Computed values

hexagonal Mn$_3$Ge was studied in HISS (remark: doubtful), where its lowest optical phonon at the zone centre (negative if imaginary) equals 84.28 cm⁻¹. Sn$_2$Cu$_2$Ni (P$\bar{6}$m2, no. 187) was studied in PBEsol+DMFT, where its calculated band gap equals 0.00 eV. Within BEEF-vdW, Ga$_7$P$_4$Sb$_3$ (R3m, no. 160) is found to have a volume of 24.9 Å³/atom. Within HSE, InGa3N3As (P3m1) (remark: doubtful: it includes the strain energy of another functional's geometry) is found to have an energy of formation of -0.14 eV/atom. Within GGA-PBEsol, MgSiSb$_2$ (Pna2$_1$, no. 33) is found to have an energy of formation of -0.01 eV/atom. CuPdP (F-43m) was studied in DFT-LDA, where its volume equals 13.9 Å³/atom. Within GGA-PBEsol, anti-ThCr2Si2-type BiLa$_2$O$_2$ ((001) in-plane biaxial strain of +0.8%) (remark: without LO-TO splitting) is found to have a top optical phonon of 425 cm-1. RuNi$_2$Nb$_2$Ti (I4/mmm, no. 139) was studied in r2SCAN+rVV10, where its energy of formation equals -0.29 eV/atom. AlGaP$_2$ (P$\bar{4}$m2, no. 115) ((001) in-plane biaxial strain of +0.5%) was studied in GGA-PBEsol, where its energy relative to the unstrained cell equals 0.370 meV/atom and its mean in-plane stress, positive in tension equals 0.657 GPa. Within optPBE-vdW, AuCs$_3$IBr (Imm2, no. 44) is found to have a volume of 52.7 Å³/atom. Within PBE0, Ba$_2$SiGeO$_6$ (P2$_1$, no. 4) is found to have a calculated smallest direct gap of 6.659 eV. CdBeSeTe (Pmm2, no. 25) ((100) in-plane biaxial strain of +1.5%) was studied in PET-MAD-S 1.6 (machine-learned potential) (remark: without LO-TO splitting), where its top optical phonon equals 452 cm-1.